DFT results

With HISS, we obtain for WC₂ (tungsten carbide) [R-3m] a DOS within ~0.4 eV of EF of 0.230 states/eV per atom. With DFT (PBEsol), we obtain for the Mo-Ir compound MoIr₃ [P6₃/mmc] a DOS within ~0.4 eV of EF of 0.627 states/eV per atom. With vdW-DF-cx, we obtain for the Ti-Pd-Au compound TiPdAu [Cmmm] (superlattice, 1/1 stacking) a DOS within ~0.4 eV of EF of 0.548 states/eV per atom. With WC, we obtain for the Ta-Co-Pt-Al compound TaCoPtAl [Pmma] (remark: doubtful: the average over energy may be far from the value at the Fermi level itself, and can even change the other way) a DOS within ~0.4 eV of EF of 0.780 states/eV per atom. Calculations on Pt₆Sr₂BC [P4mm] (superlattice, 1/1 stacking) with DFT-LDA yield a DOS within ~0.4 eV of EF of 0.297 states/eV per atom. With DFT (PBEsol), we obtain for the Ag-Au-In compound AgAuIn₄ [P-6m2] (superlattice, 1/1 stacking) a DOS within ~0.4 eV of EF of 0.339 states/eV per atom and a highest phonon frequency at q = 0 for the cell used in the calculation of 155.6 cm^-1. With DFT-LDA, we obtain for simple hexagonal tin a DOS within ~0.4 eV of EF of 0.486 states/eV per atom. Calculations on ε-SnAg₃ [Pmmn] with AM05 yield a DOS within ~0.4 eV of EF of 0.271 states/eV per atom. With DFT (PBEsol), we obtain for the Ir-Pt-Co compound Ir₃PtCo₂ [P3m1] a DOS within ~0.4 eV of EF of 1.117 states/eV per atom, a spin polarization ratio near the Fermi energy of -11.78 % and a maximum local spin moment of 1.859 μ_B. Calculations on the Hf-Cr-Zn-Cd compound Hf₄Cr₂ZnCd [Pmmm] (superlattice, 2/2 stacking) with TM yield a DOS within ~0.4 eV of EF of 1.044 states/eV per atom. With DFT-LDA, we obtain for the Cd-Y-Al compound CdY₃Al₂ [P4/mmm] a DOS within ~0.4 eV of EF of 0.589 states/eV per atom. With DFT-LDA, we obtain for Zr2Pd4ZnGa [P-6m2] (2 + 2 superlattice) a DOS within ~0.4 eV of EF of 0.574 states/eV per atom. Calculations on TiSe2 [R-3m] with MGGAC yield a DOS within ~0.4 eV of EF of 0.228 states/eV per atom. With MS1, we obtain for CoNiSi (cobalt nickel silicide) [Pnma] a DOS within ~0.4 eV of EF of 0.768 states/eV per atom. With AM05, we obtain for Ag₂PbSe₃ (silver lead selenide) [Cmc2₁] a DOS within ~0.4 eV of EF of 0.482 states/eV per atom. With HSE06 hybrid DFT, we obtain for the Zr-In compound Zr₃In [Pm-3n] a DOS within ~0.4 eV of EF of 0.885 states/eV per atom. Calculations on the Ir-Co-Ni compound IrCo₂Ni₂ [P4/n] (superlattice, 2/2 stacking) with r2SCAN meta-GGA yield a DOS within ~0.4 eV of EF of 0.986 states/eV per atom, a spin polarization ratio near the Fermi energy of -51.13 % and a maximum local spin moment of 1.924 μ_B. Calculations on BiPd₂Rh₂La₂SbAs₂ [P4mm] (superlattice, 1/1 stacking) with DFT (PBEsol) yield a DOS within ~0.4 eV of EF of 0.444 states/eV per atom. Calculations on Ru₂PtNiBa₂Ge₄ [P-4m2] (superlattice, 1/1 stacking) with TM yield a DOS within ~0.4 eV of EF of 0.409 states/eV per atom. With HSE06 hybrid DFT, we obtain for SrNiPtGe (strontium nickel platinum germanide) [P2/m] (superlattice, 1/1 stacking) a DOS within ~0.4 eV of EF of 0.383 states/eV per atom. Calculations on SnTe2 [P-3m1] with DFT-LDA yield a DOS within ~0.4 eV of EF of 0.601 states/eV per atom. Calculations on LaVN₂ (lanthanum vanadium nitride) [P4/mmm] with r2SCAN+rVV10 yield a DOS within ~0.4 eV of EF of 0.364 states/eV per atom. Calculations on Li₂WS₃ (lithium tungsten sulfide) [R-3c] with OFR2 yield a DOS within ~0.4 eV of EF of 0.538 states/eV per atom. With r2SCAN meta-GGA, we obtain for the Y-Co-Ni compound YCo₃Ni₂ [P6/mmm] a DOS within ~0.4 eV of EF of 0.984 states/eV per atom, a spin polarization ratio near the Fermi energy of -71.13 % and a maximum local spin moment of 1.743 μ_B.